First-principles data

Formula & Symmetry & Functional & Average electron effective mass [m0] \\
\hline
RbSbH2Br8 & P-1 & r²SCAN+rVV10 & 3.10 \\
TlGdW2O8 (thallium gadolinium tungsten oxide) & C2/c & r²SCAN & 2.20 \\
CaCoHf2N4 (calcium cobalt hafnium nitride) & Cmcm & r²SCAN & 1.10 \\
Cu2Co3O8 (copper cobalt oxide) & P-1 & r²SCAN+U & 2.50 \\
Rb5CoO2Se & P4/mmm & r²SCAN+rVV10 & 1.00 \\
FeZr2S4 & Cm & r²SCAN & 1.50 \\
C12H9ClMnN8 & P-1 & r²SCAN+rVV10 & 18.00 \\
Li2PbCdBr6 (lithium lead cadmium bromide) & R3 & r²SCAN+rVV10 & 1.00 \\
Ca3GaAs3 (calcium gallium arsenide) & Pnma & r²SCAN & 0.32 \\
KYGeS4 & P21 & r²SCAN+rVV10 & 1.40 \\
IrP2 (iridium phosphide) & P21/c & r²SCAN & 0.88 \\
Mg2NiO3 (magnesium nickel oxide) & C2/m & r²SCAN+U & 5.60 \\
Y2NpPuO8 & Pmmm & r²SCAN & 3.50 \\
YAgO2 (yttrium silver oxide) & P63/mmc & r²SCAN & 0.65 \\
YZn3As3 (yttrium zinc arsenide) & P63/mmc & r²SCAN & 0.51 \\
CsPOS2 & Immm & r²SCAN+rVV10 & 1.00 \\
SrZn(SO4)2 & R-3 & r²SCAN & 0.53 \\
Ba4CoI2O12 & R-3m & r²SCAN & 0.51 \\
C20H24N2O6S2 & P-1 & r²SCAN+rVV10 & 4.20 \\
Hf-Ni-Bi compound Hf3Ni4Bi4 & I-42m & r²SCAN & 0.38 \\
RbNdIn2I6 (rubidium neodymium indium iodide) & R3 & r²SCAN+rVV10 & 3.20 \\
K3USn2S6 (potassium uranium tin sulfide) & C2/m & r²SCAN+rVV10 & 13.00 \\
TcCl2F2 & Immm & r²SCAN+rVV10 & 9.00 \\
AlNbO4 (aluminum niobium oxide) & C2/m & r²SCAN & 2.30 \\